Simulation summary

Si substituting for Sc at the Σ5 (310)[001] symmetric tilt grain boundary in L12 Al3Sc (0.95 solute atoms per nm²) was studied in RPBE (remark: not checked against measurements), where its segregation energy from the same sort of site in bulk Al3Sc (negative if bound) (most stable site) equals -1.24 eV.
The reaction [C4H9O3P]H* + HfI4 → [C4H9O3P]HfI3* + HI at a full inhibitor layer of butylphosphonic acid (bound by BuPO3H2 + OH* → PC4H10O3* + H2O; 3.3 per nm²), less one molecule per cell, on amorphous HfO2 with 6.7 OH per nm² (1.19 nm² cell, gas at 10 Pa) was studied in transition-state theory on rev-vdW-DF2//r²SCAN+rVV10 (remark: not checked against measurements; one patch of a glass that a learned potential made; with estimated vibrations), where its Arrhenius activation energy of the reaction from the adsorbed state (250 °C) equals 0.87 eV, its log10 of the rate constant of the reaction from the adsorbed state in s⁻¹ (250 °C) equals 4.7, its log10 of the reverse rate constant in s⁻¹ (250 °C) equals 0.3, its Arrhenius activation energy of desorption of the gaseous product (250 °C) equals 0.65 eV, its log10 of the rate constant of desorption of the gaseous product in s⁻¹ (250 °C) equals 8.4 and its log10 of the reaction probability per collision (250 °C) equals -1.3.
Within scalar-relativistic MP2, an isolated neutral Ar–Zr atom pair (lowest-energy electronic solution found, vs. two non-interacting atoms) (remark: not checked against measurements) is found to have an interaction energy (2.4 Å apart) of 0.807 eV, an interaction energy (2.6 Å apart) of 0.478 eV, an interaction energy (2.8 Å apart) of 0.327 eV and an interaction energy (3 Å apart) of 0.241 eV.
Within PBE0-D3(BJ)/SMD//B3LYP-D4, Si(OH)F2-OSiH3 + NH2OH(aq) (Si–O cleavage, attack via the etchant's O, SiO2 cluster model) (plus 3 explicit H2O, etchant conc. 1 M, proceeding associatively) (remark: this method missed its lab check) is found to have a Gibbs energy of the reactant complex relative to the separated reactants (25 °C) of 2.1 kJ/mol, a Gibbs energy of the first transition state relative to the separated reactants (Si-O forms, 25 °C) of 24.4 kJ/mol, a Gibbs energy of the first intermediate relative to the separated reactants (adduct, 25 °C) of 0.2 kJ/mol, a Gibbs energy of the second transition state relative to the separated reactants (Si-O forms, 25 °C) of 44.5 kJ/mol, a Gibbs energy of the second intermediate relative to the separated reactants (adduct, 25 °C) of 34.1 kJ/mol and a Gibbs energy of the third transition state relative to the separated reactants (3 H transfers, 25 °C) of 59.8 kJ/mol.
Within r²SCAN+rVV10, the etch step (*Si)2(*SiH)SnF + HF(g) → (*Si)(*SiH)SnF2 + *SiH (HF breaking the Sn-Si back bond; Sn in place of the reacting Si atom) on H-Si(100) surface (2×1, 1 H on each dimer atom) (simulation box with 1.18 nm² in-plane area) (remark: not checked against measurements) is found to have an adsorption energy before reaction (negative if bound) of -0.64 eV and a reaction energy (from the separated reactants to the product) of -0.11 eV.
P21/c HfO2 co-doped with 3.12% Y and 3.12% Gd on the cation sublattice, charge-compensated by vacancies on 1.56% of O sites (stress-free, Hf30YGdO63 SQS supercell, one configuration) was studied in HSE06 on r²SCAN+rVV10 geometries (remark: not checked against measurements; 4f levels left out), where its calculated band gap (counting any defect levels) equals 5.05 eV.
Within RPBE on rescaled r²SCAN geometries, a freestanding (110) thin film (t = 0.68 nm) of tetragonal WSi2 (No. 139) (3 layers of atoms, upper face decorated with ordered chlorine adatoms (5.6 nm⁻²), J ∥ [1-10], T = 300 K) (remark: not checked against measurements) is found to have a ballistic conductance per width of 4.89 G₀/nm, a ballistic conductance per cross-sectional area of 0.551 ×10¹⁵ S/m², a ratio to the bulk's ballistic conductance per area of 4.15, a ratio to the bulk's conductivity (at the same constant relaxation time) of 2.02, a share of the ballistic conductance in the majority spin channel of 49 % and a ratio to the clean film's ballistic conductance (along the same crystal direction) of 0.669.
Within scalar-relativistic Hartree-Fock, an isolated neutral S–Zr atom pair (lowest-energy electronic solution found, vs. two non-interacting atoms) (remark: not checked against measurements) is found to have an interaction energy (1.8 Å apart) of 0.270 eV and an interaction energy (2 Å apart) of -2.625 eV.
Within DFT-HSE06, Ag on Pd's site beside a vacancy of Se in free-standing monolayer PdSe2 (pentagonal) (remark: such sites, shapes and spins missed their lab check) is found to have a net spin moment (charge -1) of 0.0 μB, a distance from the Ag atom to its nearest neighbour, Se (charge -1) of 2.51 Å and a Bader charge of the Ag atom (charge -1) of 0.31 e.
Within r²SCAN+rVV10//rev-vdW-DF2, the dissociation of adsorbed SiCl3OH into adsorbed SiCl3 and OH on the Si-terminated (112) surface of tetragonal MoSi2 (remark: the same calculation in rev-vdW-DF2 missed its lab check) is found to have an activation barrier from the adsorbed reactant of 0.93 eV and an energy of the transition state relative to the gas-phase reactant of 0.34 eV.
Within r²SCAN+rVV10, initially bare Ru(10-10), after adsorbing 26.2 O per nm² (0.92 nm² cell) (remark: a rebuilt layer, which a real surface needn't reach; from a provisional projection; r2SCAN+rVV10's magnetism here may be an artefact) is found to have a mean O-Ru ICOHP (added O bonded to 3 Ru) of -3.49 eV and a mean O-Ru bond order ICOBI (added O bonded to 3 Ru) of 0.49.
Within DFT-PBEsol, F on O's site in a stack of orthorhombic Hf0.5Zr0.5O2 between W(001) electrodes with 6.0 more O per nm² (1.9 angstrom from the electrode's outer atomic plane at interface no. 2, bonding partners 1 Hf and 2 W, 7.5×10¹³ per square centimetre) (remark: one site in one model; not checked against measurements) is found to have a formation energy at the electrode's Fermi level (against F2 molecules and O2 molecules) of -0.05 eV.